Simulation summary

## Ba₂Pd₆CuP [R-3m]
DFT (r2SCAN) results
mean Bader atomic volume of barium: 25.4 Å3
mean Bader atomic volume of palladium: 21.0 Å3
mean Bader atomic volume of copper: 13.5 Å3
mean Bader atomic volume of phosphorus: 15.4 Å3

## CaAu₂Zn₂ [P4/nmm]
DFT (r2SCAN) results
mean Bader atomic volume of calcium: 14.6 Å3
mean Bader atomic volume of gold: 27.1 Å3
mean Bader atomic volume of zinc: 15.6 Å3

## La3Ag2Ga [P-3m1]
DFT (r2SCAN) results
mean Bader atomic volume of lanthanum: 25.0 Å3
mean Bader atomic volume of silver: 29.7 Å3
mean Bader atomic volume of gallium: 30.9 Å3

## CrB-type HfAl
DFT (r2SCAN) results
mean Bader atomic volume of hafnium: 17.7 Å3
mean Bader atomic volume of aluminum: 19.8 Å3

## Hf2TiN3 [I4/mmm]
DFT (r2SCAN) results
mean Bader atomic volume of hafnium: 10.7 Å3
mean Bader atomic volume of titanium: 8.8 Å3
mean Bader atomic volume of nitrogen: 12.0 Å3

## HfTaGa [Fmmm]
DFT (r2SCAN) results
mean Bader atomic volume of hafnium: 15.8 Å3
mean Bader atomic volume of tantalum: 19.8 Å3
mean Bader atomic volume of gallium: 18.3 Å3

## C₇H₈O₃ [P2₁/c]
r2SCAN+rVV10 results
mean Bader atomic volume of carbon: 8.3 Å3
mean Bader atomic volume of hydrogen: 5.5 Å3
mean Bader atomic volume of oxygen: 15.9 Å3

## W4Fe2C [Fd-3m]
DFT (r2SCAN) results
mean Bader atomic volume of tungsten: 14.8 Å3
mean Bader atomic volume of iron: 11.1 Å3
mean Bader atomic volume of carbon: 9.7 Å3

## Y5InAl2 [I4/mcm]
DFT (r2SCAN) results
mean Bader atomic volume of yttrium: 20.7 Å3
mean Bader atomic volume of indium: 48.0 Å3
mean Bader atomic volume of aluminum: 35.6 Å3

## La3N2I3 [Cmcm]
r2SCAN+rVV10 results
mean Bader atomic volume of lanthanum: 22.7 Å3
mean Bader atomic volume of nitrogen: 17.5 Å3
mean Bader atomic volume of iodine: 43.6 Å3

## Mg₄Ag₂Zn₃ [P-3m1]
DFT (r2SCAN) results
mean Bader atomic volume of magnesium: 6.3 Å3
mean Bader atomic volume of silver: 29.9 Å3
mean Bader atomic volume of zinc: 23.7 Å3

## MgPtCu₄ [F-43m]
DFT (r2SCAN) results
mean Bader atomic volume of magnesium: 5.5 Å3
mean Bader atomic volume of platinum: 22.5 Å3
mean Bader atomic volume of copper: 12.6 Å3

## Mn₂FeIr₉ [P4/mmm]
DFT (r2SCAN) results
mean Bader atomic volume of manganese: 8.9 Å3
mean Bader atomic volume of iron: 9.0 Å3
mean Bader atomic volume of iridium: 15.5 Å3

## Tl₄CaCd₃F₁₂ [Im-3m]
DFT (r2SCAN) results
mean Bader atomic volume of thallium: 28.8 Å3
mean Bader atomic volume of calcium: 11.0 Å3
mean Bader atomic volume of cadmium: 13.5 Å3
mean Bader atomic volume of fluorine: 14.8 Å3

## Ca2Ni3IrSb4 [P-4m2]
DFT (r2SCAN) results
mean Bader atomic volume of calcium: 14.2 Å3
mean Bader atomic volume of nickel: 16.0 Å3
mean Bader atomic volume of iridium: 24.6 Å3
mean Bader atomic volume of antimony: 24.9 Å3

## CsGdCdTe3 [Cmcm]
r2SCAN+rVV10 results
mean Bader atomic volume of cesium: 39.4 Å3
mean Bader atomic volume of gadolinium: 18.9 Å3
mean Bader atomic volume of cadmium: 22.3 Å3
mean Bader atomic volume of tellurium: 47.7 Å3

## La₂MgRh₃Ge₄ [P-4m2]
DFT (r2SCAN) results
mean Bader atomic volume of lanthanum: 21.6 Å3
mean Bader atomic volume of magnesium: 6.2 Å3
mean Bader atomic volume of rhodium: 21.6 Å3
mean Bader atomic volume of germanium: 20.1 Å3

## LaNiPdSb2 [P4/nmm]
DFT (r2SCAN) results
mean Bader atomic volume of lanthanum: 23.1 Å3
mean Bader atomic volume of nickel: 15.5 Å3
mean Bader atomic volume of palladium: 21.4 Å3
mean Bader atomic volume of antimony: 24.4 Å3

## HoNiSi2 [Cmcm]
DFT (r2SCAN) results
mean Bader atomic volume of holmium: 15.3 Å3
mean Bader atomic volume of nickel: 14.7 Å3
mean Bader atomic volume of silicon: 16.8 Å3

## La3Al2Si2 [C2/m]
DFT (r2SCAN) results
mean Bader atomic volume of lanthanum: 24.6 Å3
mean Bader atomic volume of aluminum: 21.9 Å3
mean Bader atomic volume of silicon: 29.3 Å3

## CsRb2CdBr5 [I4/mcm]
r2SCAN+rVV10 results
mean Bader atomic volume of cesium: 39.4 Å3
mean Bader atomic volume of rubidium: 27.8 Å3
mean Bader atomic volume of cadmium: 20.7 Å3
mean Bader atomic volume of bromine: 41.9 Å3

## Li2Ni(CO3)2 [P21/c]
r2SCAN+U results
mean Bader atomic volume of lithium: 3.3 Å3
mean Bader atomic volume of nickel: 9.6 Å3
mean Bader atomic volume of carbon: 2.8 Å3
mean Bader atomic volume of oxygen: 14.7 Å3

## Pb₃TcO₆ [Cmc2₁]
r2SCAN+rVV10 results
mean Bader atomic volume of lead: 23.1 Å3
mean Bader atomic volume of technetium: 12.2 Å3
mean Bader atomic volume of oxygen: 15.9 Å3

## Sr₃AgSn₂ [Pnma]
DFT (r2SCAN) results
mean Bader atomic volume of strontium: 23.4 Å3
mean Bader atomic volume of silver: 30.3 Å3
mean Bader atomic volume of tin: 53.0 Å3